formula; symmetry; case; expt.; functional; remark; result
BiO4Y; #13; -; -; DFT-PBEsol; -; lowest optical phonon at the zone centre (negative if imaginary) 75.76 cm⁻¹
Cs4H4S3Te; #8; -; -; MACE-MPA-0+D3(BJ) (machine-learned potential); -; lowest optical phonon at the zone centre (negative if imaginary) -207.8 cm⁻¹
Ag3As2K3; #166; -; -; DFT (r2SCAN); -; "lowest optical phonon at the zone centre (negative if imaginary) 64.04 cm⁻¹; mean electronic relative permittivity 7.243; long-wavelength refractive index (mean over directions) 2.691"
Au2CaGa2Sr; #164; uniaxial [1-100] strain of -0.75%; -; SevenNet-0 (machine-learned potential); -; lowest optical phonon at the zone centre (negative if imaginary) 41.61 cm⁻¹
FH2Tl3; #71; at p = 1.5 GPa; -; hybrid DFT (HSE06); -; lowest optical phonon at the zone centre (negative if imaginary) -1083 cm⁻¹
CuO2Tl; #166; -; -; PET-OMat-S (machine-learned potential); -; lowest optical phonon at the zone centre (negative if imaginary) 114.9 cm⁻¹
AlBaGaTe4; #125; -; -; PET-OMat-S+D3(BJ) (machine-learned potential); -; lowest optical phonon at the zone centre (negative if imaginary) 22.01 cm⁻¹
InGa2P3; I-4m2; -2.4% biaxial strain in the (001) plane; -; PET-OMat-S (machine-learned potential); -; "lowest optical phonon at the zone centre (negative if imaginary) 70.12 cm⁻¹; mean lattice thermal conductivity at 300 K 44.26 W/(m K); lattice thermal conductivity across the c axis at 300 K 49.54 W/(m K); mean lattice thermal conductivity at 300 K with a single isotope of each element 46.11 W/(m K)"
Ba2F6Pb; #71; (010)-plane biaxial strain: +1.6%; -; DFT (r2SCAN); -; lowest optical phonon at the zone centre (negative if imaginary) -36.43 cm⁻¹
As2SSc3; #164; -; -; DFT-PBEsol; -; lowest optical phonon at the zone centre (negative if imaginary) 123.7 cm⁻¹
S2SnTe2Zr; #156; -; -; rVV10; -; lowest optical phonon at the zone centre (negative if imaginary) 21.19 cm⁻¹
Sr2NF; R-3m; -; -; DFT (LDA); -; "lowest optical phonon at the zone centre (negative if imaginary) 112.0 cm⁻¹; mean electronic relative permittivity 4.896; long-wavelength refractive index (mean over directions) 2.213"
HgSeTeZn; #156; (001)-plane biaxial strain: +1.5%; -; Stillinger-Weber (force field); -; lowest optical phonon at the zone centre (negative if imaginary) 27.62 cm⁻¹
PtSSe; #12; -; -; rVV10; -; lowest optical phonon at the zone centre (negative if imaginary) 93.64 cm⁻¹
Cd2CuTi6; #69; uniaxial [010] strain of +1.5%; -; DFT (r2SCAN); -; lowest optical phonon at the zone centre (negative if imaginary) 85.69 cm⁻¹
Al2CoCu; #67; -; -; PET-OMat-S (machine-learned potential); -; lowest optical phonon at the zone centre (negative if imaginary) 108.3 cm⁻¹
Cl6Na2PbSr; #146; under +2.25% shear between [11-20] and [1-100]; -; DFT-PBEsol; -; "lowest optical phonon at the zone centre (negative if imaginary) 60.29 cm⁻¹; mean electronic relative permittivity 3.062; long-wavelength refractive index (mean over directions) 1.750"
CdZn6Zr2; #191; -; -; SG4; -; lowest optical phonon at the zone centre (negative if imaginary) 83.65 cm⁻¹
MgPdPtTi; #216; -; -; hybrid DFT (HSE06); -; lowest optical phonon at the zone centre (negative if imaginary) 87.27 cm⁻¹
AgCu2Ga; P4/mmm; on the lattice of RhCu2Ga; -; DFT-PBEsol; doubtful: differences from other cells or methods may come from unequal k-meshes, smearings or other settings; lowest optical phonon at the zone centre (negative if imaginary) 110.6 cm⁻¹
C2SSiZr4; #187; -; -; DFT-PBEsol; -; lowest optical phonon at the zone centre (negative if imaginary) 95.86 cm⁻¹
Ag2CoCu; #123; -; -; optPBE-vdW; -; lowest optical phonon at the zone centre (negative if imaginary) 82.37 cm⁻¹
graphite (C); #194; uniaxial [1-100] strain of +2%; -; rVV10; -; lowest optical phonon at the zone centre (negative if imaginary) 52.74 cm⁻¹
zincblende BeSe; -; (111)-plane biaxial strain: -2.4%; -; DFT-PBEsol; -; lowest optical phonon at the zone centre (negative if imaginary) 527.2 cm⁻¹
CN2Nb3Ta3; #156; -; -; PET-OMAD-S (machine-learned potential); -; lowest optical phonon at the zone centre (negative if imaginary) 44.28 cm⁻¹
AsBaGaRh2; #107; (100)-plane biaxial strain: -0.5%; -; SevenNet-0 (machine-learned potential); -; lowest optical phonon at the zone centre (negative if imaginary) 60.49 cm⁻¹
O3PbZr; #11; -; O3PbZr (Pbam): electronic permittivity = 4.8, refractive index = 2.2 (at 589 nm, greatest principal value); DFT (r2SCAN); -; "lowest optical phonon at the zone centre (negative if imaginary) 45.73 cm⁻¹; mean electronic relative permittivity 5.748; long-wavelength refractive index (mean over directions) 2.397"
rocksalt InSe; -; [001] axis strained by +3%, remaining dimensions unchanged; -; DFT (LDA); -; lowest optical phonon at the zone centre (negative if imaginary) 62.36 cm⁻¹
LaMg2NbO6; #146; -; -; DFT-PBEsol; -; lowest optical phonon at the zone centre (negative if imaginary) 112.7 cm⁻¹
Al2SSe; #8; -; -; rev-vdW-DF2; -; lowest optical phonon at the zone centre (negative if imaginary) 138.1 cm⁻¹
RhNiHg2; P4/mmm; on the lattice of RhNiZn2; -; DFT-PBEsol; -; lowest optical phonon at the zone centre (negative if imaginary) 77.67 cm⁻¹
B2Br5Cl; #6; at p = 8 GPa; -; HSE06+D3; -; lowest optical phonon at the zone centre (negative if imaginary) 61.78 cm⁻¹